Computed values

crystal  symmetry  functional  result
orthorhombic NaGdTiO₄  No. 57  DFT (r2SCAN)  average on-site plus induced spin moment μ_s per Gd 7 μ_B
monoclinic Mg₃ZnGa  No. 12  DFT (r2SCAN)  real part ε_1 of the complex permittivity for 633 nm light -16; imaginary part of the dielectric function at 633 nm 35
hexagonal Y₁₀In₃Te₃  No. 189  DFT (r2SCAN)  V/N 28 A^3/atom
Sc5Al3  C2/m  DFT (r2SCAN)  net magnetic moment μ 0.0 μ_B/atom
monoclinic ordered AuTe₀.₅S₀.₅  No. 8  r2SCAN+rVV10  elastic constant C46 6.2 GPa
tetragonal ordered Sc₂Ga₂.₅Al₀.₅  No. 83  DFT (r2SCAN)  calculated E_g 0.0 eV
HfNi4Al3  P4/mmm  DFT (r2SCAN)  nearest-neighbour Ni–Al distance 2.51 Å; nearest-neighbour Hf–Ni distance 2.61 Å
tetragonal SrMgAuSn₂  No. 119  DFT (r2SCAN)  Mg quadrupolar coupling magnitude 4.56 MHz; highest Mg NQR frequency 1.37 MHz; main component V_zz of the EFG tensor at Sn -15.4 ×10²¹ V/m²; asymmetry parameter of the electric field gradient at Sn 0.32
monoclinic PtCu₄Si  No. 12  DFT (r2SCAN)  σ_abs/V for a small spherical nanoparticle in water at λ = 400–700 nm 24 μm²/μm³; σ_abs/V for a small spherical nanoparticle in water at λ = 700–1350 nm 3.7 μm²/μm³
rhombohedral PtSe  No. 166  r2SCAN+rVV10  density of states at the Fermi level 0.51 per eV per atom
rhombohedral CaPdCuZn  No. 160  DFT (r2SCAN)  density of states at the Fermi level 0.39 per eV per atom
trigonal RbPSe₃  No. 152  r2SCAN+rVV10  effective mass of electrons in the (001) plane 0.64 m0; effective electron mass in the c direction 0.38 m0
orthorhombic Dy₂Co₃Ga₉  No. 63  DFT (r2SCAN)  5d-projected electron count per Dy site in the occupied bands 2.4; occupied Dy 5d band center relative to the Fermi level -2.80 eV; 3d-projected electron count per Co site in the occupied bands 8.0; occupied Co 3d band center relative to the Fermi level -1.45 eV; 4s-projected electron count per Ga site in the occupied bands 1.0; occupied Ga 4s band center relative to the Fermi level -6.65 eV
SrIn2GeSi  P3m1  hybrid DFT (HSE06)  calculated E_g 0.0 eV
monoclinic MgRuO₄  No. 14  DFT (r2SCAN)  (ρλ)_max (worst transport axis) 236 ×10⁻¹⁶ Ω m²
Hf2Co7  Fmmm  DFT (r2SCAN)  site-resolved magnetic moment (Hf) -0.28 μ_B